At the LAK on r²SCAN geometries level, an O atom (bonded to 1 In and 2 Ga; 3.66 Å from the defect) at interstitial H (charge -1; as H on metal; nearest metals Ga at 1.7 Å, In at 1.9 Å, Ga at 2.9 Å, Ga at 3.0 Å and In at 3.5 Å) in amorphous In-Ga oxide (In:Ga = 1:1) (remark: such values missed their lab check; a learned potential made the glass; usually not the lowest form at this charge) shows an oxygen-17 quadrupolar coupling C_Q of 4.75 MHz.
At the rev-vdW-DF2//r²SCAN+rVV10 level, the reaction Hf(SCH3)3* + F* → Hf vacancy + HfF(SCH3)3(g) at a top Hf atom (originally bonded to 6 F; already out on the surface, 6.3 Å from its lattice site) on fluorinated (1̄11) surface of monoclinic HfO₂ with 18.3 F atoms per nm² (rebuilt surface structure, A_cell = 1.31 nm²) (remark: not checked against measurements; includes a rearrangement of the surface; the surface has many rebuilt forms, and lower ones may exist; the surface is metastable, as it has a lower form) shows an etch product desorption energy of 2.97 eV.
According to PBEsol ΔSCF on r²SCAN+rVV10 geometries, an F atom (bonded to C; one of 4 alike) of intact adsorbed hexafluorobutadiene on bare anatase-phase TiO₂ (101) substrate (surface coverage 0.86 nm⁻²) (remark: its lab check passed, but had no case like this; at best metastable, as a reacted form is lower) has a F 1s BE (vs. E_vac of the adsorbate-free surface, one-point calibration to experiment) of 694.36 eV.
According to r²SCAN ΔSCF on r²SCAN+rVV10 geometries, a C atom (in C2H5; bonded to 3 H and C) of reacted ZnEt2 (split into C2H6OZn (with OH from the slab, on O) and C2H5 (on Ge)) on OH/H-terminated Ge(100)-(2×1) (one of each per dimer, all OH on the same side of the dimer row) (surface coverage 0.78 nm⁻²) (remark: its lab check passed, but had no case like this; other products may be lower) has a C 1s BE (vs. E_vac of the adsorbate-free surface, one-point calibration to experiment) of 289.19 eV.
According to B2GP-PLYP-D3(BJ)//ωB97X-D3(BJ), the gas-phase dissociative ionization e⁻ + RhCp(vtms)(CO) → RhCp(vtms)⁺ + CO + 2 e⁻ (vtms: vinyltrimethylsilane) (remark: not checked against measurements) has a thermochemical threshold at 0 K of 8.30 eV.
At the PBE0-D4//rev-vdW-DF2 level, solid Sn(tBu)2(OAc)2 (molecular solid crystallizing in P21/c, primitive cell containing 4 formula units) (remark: the same calculation in rev-vdW-DF2 missed its lab check on differences between like compounds) shows an enthalpy change on sublimation at 298 K of 91.2 kJ/mol.
According to rev-vdW-DF2 with HSE06 band edges, Mgᵢ in luzonite-type AlAs₄Ga₃ (ordered alloy, elemental reference states for all atomic chemical potentials) (remark: a lower state may be missing; not checked against measurements) has a formation energy with the Fermi level at midgap of 1.35 eV and an equilibrium charge state for a mid-gap Fermi level of 2 e.
At the r²SCAN level, an O atom (bonded to 2 In and 1 Ga at 1.91 to 2.25 Å) in amorphous In-Ga-Zn oxide (In:Ga:Zn = 10:1:1) (defect-free, quenched sample 6) (remark: such values missed their lab check; a learned potential made the glass) shows an oxygen-17 quadrupolar coupling C_Q of 4.77 MHz and a quadrupole asymmetry parameter η of 0.51.
At the HSE06-D3(BJ)//r²SCAN+rVV10 level, the reaction SiH3(NiPr2) → SiH3* + NiPr2* (dissociative adsorption) on clean m-HfO₂(1̄11) (1.31 nm² surface cell) shows a calculated initial band gap E_g of the thin slab with its surface states of 5.62 eV, a vacuum-referenced highest occupied level of the unreacted slab of -7.55 eV, a lowest unoccupied eigenvalue of the slab prior to the step (E_vac = 0) of -1.94 eV, a calculated thin-slab band gap including surface states at the transition state of 3.71 eV and a calculated band gap E_g of the thin slab with its surface states in the product-adsorbed configuration of 3.61 eV.
According to HSE, the Ga_{Al}–Zn_{Al} pair in AlN (charge +1, spin 1, about Cs symmetry, nucleus: Al with 4 N at 1.87 to 1.91 Å, 1.91 Å from the atom with the most spin, mean of 2 alike) has a ²⁷Al quadrupolar coupling constant of 4.82 MHz, a η of 0.45, a net spin within the atom's Voronoi cell of -0.003 electrons, a s-projected spin magnetization within the atom's PAW sphere of -0.003 electrons, a spin-up minus spin-down p occupation in the atom's PAW sphere of -0.003 electrons and a d-orbital spin population in the atom's PAW sphere of 0.003 electrons.
At the r²SCAN on r²SCAN+rVV10 geometries level, a surface W atom (bonded to 10 W, and to C and Al of the adsorbate; 0.1 Å above the adsorbate-free surface's top heavy atom; one of 2 alike) beside intact adsorbed AlEt3 on bare W(110) slab (surface coverage 0.88 nm⁻²) (remark: at best metastable, as a reacted form is lower) shows a Bader atomic charge q(W) in the electronic ground state of -0.08 e, a Q_Bader of W (final state, incl. core-hole charge) of -0.70 e and a CLS_max − CLS_min for W 4f7/2 over like atoms (initial state) of 0.13 eV.
At the r²SCAN+rVV10 on rescaled r²SCAN geometries level, Cl interstitial migration in N₃Nb₄ (space group I4/mmm) (along the migration path, Cl displaces a host N atom and occupies its site) (remark: not checked against measurements; the small cell strains the saddle, raising its energy; a lower path may have been missed) shows a classical energy barrier to three-dimensional migration (no ZPE) of 4.19 eV and a 3D diffusion barrier with r2SCAN zero-point correction of 4.19 eV.
According to HSE06+D3(BJ), interstitial H near the interface of amorphous HfO2 on monolayer MoS2 (0.4 Å into the monolayer MoS2 from interface 2, bonded to 1 O at charge +1, bonded to 1 S at charge -1, Fermi level at the VBM of monolayer MoS2, against H2 molecules) (remark: one site in one model; not checked against measurements) has a defect formation energy in charge state +1 of -2.83 eV, a defect formation energy in charge state 0 of 1.46 eV and a defect formation energy in charge state -1 of 3.19 eV.
According to r²SCAN, Ni solute at the Σ3 (111)[11̄0] STGB in fcc Rh (solute concentration at the boundary of 1 atom/0.75 nm²) (remark: only its sign was checked against measurements; the host has moments that may be an artifact) has a Rice-Wang strengthening energy per solute atom (positive = strengthening, negative = embrittling), solute in its most stable site on either fracture surface of -0.18 eV and a W_sep(segregated) − W_sep(clean), solute at the lowest-energy site on either fracture surface of -0.04 J/m².
According to LAK on r²SCAN geometries, bulk ZnO (P63mc) in which titanium occupies 6.25% of the zinc positions (impurity density 2.6×10²¹ cm⁻³) (q = 0 dopants in a periodic supercell, undoped-host r2SCAN lattice parameters, site symmetry C_s, scalar-relativistic) (remark: not checked against measurements; another form is close in energy, and other methods may prefer it) has an Ω_cell × rms electron–dopant matrix element M_kk′ for k and k′ 0.60 Å⁻¹ apart at 1.05 eV from the band edge of 18 eV Å³.
At the r²SCAN+rVV10 level, a slab model of the orthorhombic Pca21 Hf₀.₅Zr₀.₅O₂ (001) surface (free-standing, 6 cation layers) (polar axis c, Hf and Zr in alternate planes, 1×2 cell, with 2 × (OH⁻ added on the positive face and H⁺ added on the negative face), doped with 1 Ce for Hf per 53 Å² cell, dopants in the middle layers) (remark: not checked against measurements; sensitive to the arrangement of H; the k-mesh can miss a band edge) shows an ionization potential E_vac − E_VBM at the positively polarized surface of 6.85 eV, an ionisation energy at the polarisation's negative face of 5.75 eV, an electron affinity χ of the positively poled surface of 4.55 eV, an electron affinity of the negative polar surface of 3.45 eV and a calculated band-gap energy (counting any surface states) of 2.30 eV.